DFT results

RhPtAs (No. 189) by r2SCAN → density 13.74 g cm⁻³, energy relative to competing phases 98 meV per atom, energy of cohesion 4.98 eV atom⁻¹, D(E_F) 0.28 per eV per atom
HfGe7Si4Se24 (P1) by r2SCAN+rVV10 → magnetic moment per atom 0.00 μB per atom
CsYCu₂OI₄ (No. 51) by PBEsol → density 5.26 g cm⁻³
Ca₂NiAlO₅ (No. 46) by r2SCAN → bulk modulus K 147 GPa
PtGe₂O₆ (No. 14) by HSE06 → computed lowest direct bandgap 3.31 eV, computed band gap with SOC 3.26 eV
ZrCu₂P₂ (No. 164), (011̄1)-oriented surface, slab: large by RPBE → hydrogen adsorption energy calculated with the RPBE functional 0.75 eV, RPBE-calculated adsorption energy E_ads for CO -0.50 eV, ΔE(*H) − ΔE(*CO) (GGA-RPBE) 1.24 eV
Bi3Cu3O11 (Pn-3) by r2SCAN → maximum local magnetic moment 0.65 Bohr magnetons, saturation magnetic polarisation J_s 0.25 T, magnitude of the spin polarization at the Fermi level 100 %, FM stabilisation energy against the most favourable competing order 6 meV per magnetic atom
Cs₅Y₄O₈ (No. 166) by r2SCAN+rVV10 → atomic volume 28.1 A^3/atom
Na₈HfO₆ (No. 148) by HSE06 → computed energy band gap 4.25 eV
Y₂Bi₄O₈Te (No. 139) by r2SCAN+rVV10 → formation energy -2.11 eV atom⁻¹
SrCa₂N₂ (No. 12), (1 0 0)-oriented surface by r2SCAN → ionization potential 1.93 eV
Ta₄Nb₄NiBeSi₂ (No. 75) by r2SCAN → shear modulus 133 GPa, Young's modulus E 330 GPa